Computed values

compound & space group & case & theory & remark & result \\
\hline
HfZrIn & P4/nmm, no. 129 & -1.2% (110) biaxial strain & r²SCAN & - & DOS near E$_F$ (about ±0.2 eV) 0.809 states/eV per atom; total energy per atom referenced to zero strain 4.650 meV/atom; average in-plane stress (tensile positive) -2.772 GPa \\
VRuPtAu & Pmmm & +1.5% biaxial strain in the (100) plane & PBEsol & - & DOS near E$_F$ (about ±0.2 eV) 0.987 states/eV per atom; Fermi-surface average of v$_F$ 2.721 10⁵ m/s; spin polarization near the Fermi level 47.56 %; maximum local spin moment 0.834 μB; total energy per atom referenced to zero strain 6.488 meV/atom; average in-plane stress (tensile positive) 4.674 GPa \\
Zn3Al & C2/m & - & PBEsol & - & DOS near E$_F$ (about ±0.2 eV) 0.283 states/eV per atom; Fermi-surface average of v$_F$ 13.45 10⁵ m/s \\
CaCu$_2$O$_3$ & Cmmm, no. 65 & - & r²SCAN+rVV10 & - & DOS near E$_F$ (about ±0.2 eV) 0.325 states/eV per atom \\
BaMgSiSn$_2$ & I$\bar{4}$m2, no. 119 & same cell size and shape as BaMgGaSn$_2$ & PBEsol & - & DOS near E$_F$ (about ±0.2 eV) 0.326 states/eV per atom \\
BSi2Sb & I-42d & - & PBEsol & - & DOS near E$_F$ (about ±0.2 eV) 0.092 states/eV per atom; VRH shear modulus G 63.21 GPa; Young's modulus E in the Hill approximation 155.7 GPa; elastic stiffness constant C$_{11}$ 167.7 GPa; elastic stiffness constant C$_{12}$ 60.09 GPa; elastic stiffness constant C$_{13}$ 66.52 GPa \\
V$_3$B$_4$ & Immm, no. 71 & same cell size and shape as Ti$_3$B$_4$ & HSE06 & - & DOS near E$_F$ (about ±0.2 eV) 0.365 states/eV per atom \\
Hf$_3$PtZn$_2$ & P$\bar{3}$m1, no. 164 & - & SOGGA11 & - & DOS near E$_F$ (about ±0.2 eV) 0.915 states/eV per atom \\
Ta$_3$MoSi$_2$C$_2$ & P3m1, no. 156 & - & rev-vdW-DF2 & - & DOS near E$_F$ (about ±0.2 eV) 0.332 states/eV per atom \\
1T-niobium ditelluride & - & - & vdW-DF-C09 & - & DOS near E$_F$ (about ±0.2 eV) 0.685 states/eV per atom; Fermi-surface average of v$_F$ 4.328 10⁵ m/s \\
Sn3SiGe4 & Cm & - & LDA & - & DOS near E$_F$ (about ±0.2 eV) 0.072 states/eV per atom \\
NiAu2Zn & P4mm & - & PBEsol & - & DOS near E$_F$ (about ±0.2 eV) 0.425 states/eV per atom; Fermi-surface average of v$_F$ 6.896 10⁵ m/s; VRH shear modulus G 24.87 GPa; Young's modulus E in the Hill approximation 71.10 GPa; elastic stiffness constant C$_{11}$ 190.0 GPa; elastic stiffness constant C$_{12}$ 158.5 GPa \\
NbW4Mo & C2/m & +3% uniaxial strain along [010] & TPSS & - & DOS near E$_F$ (about ±0.2 eV) 0.396 states/eV per atom \\
TiMo$_2$CN$_2$ & Cm, no. 8 & - & TM & - & DOS near E$_F$ (about ±0.2 eV) 0.173 states/eV per atom \\
ZnTlF$_6$ & P$\bar{1}$, no. 2 & - & r²SCAN+D3(BJ) & - & DOS near E$_F$ (about ±0.2 eV) 0.601 states/eV per atom \\
MoPt$_2$Au & P4/mmm, no. 123 & - & PBEsol & - & DOS near E$_F$ (about ±0.2 eV) 0.636 states/eV per atom; Fermi-surface average of v$_F$ 4.879 10⁵ m/s; VRH shear modulus G 86.50 GPa; Young's modulus E in the Hill approximation 232.3 GPa; elastic stiffness constant C$_{11}$ 411.9 GPa; elastic stiffness constant C$_{12}$ 139.9 GPa \\
Cu$_7$Si & Fm$\bar{3}$m, no. 225 & +1% uniaxial strain parallel to [110] & HSE06 & - & DOS near E$_F$ (about ±0.2 eV) 0.225 states/eV per atom; total energy per atom referenced to zero strain 0.587 meV/atom; uniaxial stress σ (positive in tension) 1.514 GPa \\
CuAg & Fd$\bar{3}$m, no. 227 & same cell size and shape as PdAg & r²SCAN & doubtful & DOS near E$_F$ (about ±0.2 eV) 0.311 states/eV per atom \\
BeCuAgGeTe$_4$ & I$\bar{4}$, no. 82 & - & LDA & - & DOS near E$_F$ (about ±0.2 eV) 0.238 states/eV per atom \\
AlB2-type ScZn$_2$ & - & - & PBEsol & - & DOS near E$_F$ (about ±0.2 eV) 0.693 states/eV per atom; Fermi-surface average of v$_F$ 4.748 10⁵ m/s; VRH shear modulus G 57.60 GPa; Young's modulus E in the Hill approximation 141.7 GPa; elastic stiffness constant C$_{11}$ 194.8 GPa; elastic stiffness constant C$_{12}$ 48.77 GPa \\
TiPd$_2$Cu & I4/mmm, no. 139 & - & rev-vdW-DF2 & - & DOS near E$_F$ (about ±0.2 eV) 0.497 states/eV per atom; Fermi-surface average of v$_F$ 3.986 10⁵ m/s \\
Nb$_3$C$_2$ & C2/m, no. 12 & - & HSE06 & - & DOS near E$_F$ (about ±0.2 eV) 0.406 states/eV per atom \\
LaCu$_2$Sn$_3$ & P6/mmm, no. 191 & - & r²SCAN & doubtful & DOS near E$_F$ (about ±0.2 eV) 0.416 states/eV per atom \\
Mg$_2$ZrIn & P4/mmm, no. 123 & - & PBEsol & - & DOS near E$_F$ (about ±0.2 eV) 0.592 states/eV per atom \\